{"formula": "Ga₃Al₅As₈", "sg": "P3m1, trigonal", "case": "point defect Ge_{Ga} (site 2 of 3), 1 in 9", "xc": "DFT (PBE)", "substitution energy [eV]": 1.3}
{"formula": "MnPd₂Li", "sg": "Fm3̄m, cubic", "case": "neutral point defect Mn_{Pd}, 32-atom cell, from the pure elements", "xc": "PET-OMat-S (machine-learned potential)", "E_f [eV]": 1.7}
{"formula": "Ti₂Sn₃S₁₀", "sg": "C2/m, monoclinic", "xc": "vdW-DF-cx", "effective mass of electrons [m_e]": 0.87}
{"formula": "MgCu₂TiO₄(010) surface", "sg": "C2/m, monoclinic", "case": "4.6 Å film", "xc": "DFT (PBE)", "CBM depth below vacuum [eV]": 4.3}
{"formula": "FeRu", "sg": "P4/mmm, tetragonal", "xc": "MACE-MPA-0 (machine-learned potential)", "volume [Å³ per atom]": 13}
{"formula": "alpha-WB", "sg": "I41/amd", "case": "(110) surface, 4.4 Å film", "xc": "DFT (PBE)", "surface formation energy [J/m^2]": 2.4}
{"formula": "rhombohedral elemental bismuth", "case": "point defect Pb_{Bi}, 12.5% Pb", "xc": "RPBE+SOC", "DOS near EF (about ±0.4 eV) [states/eV per atom]": 0.460}
{"formula": "Hf₄ZrC₅", "sg": "C2/m, monoclinic", "case": "neutral point defect V_{Hf} (site 2 of 2), 30-atom cell, from the pure elements", "xc": "DFT (r2SCAN)", "E_f [eV]": 9.7}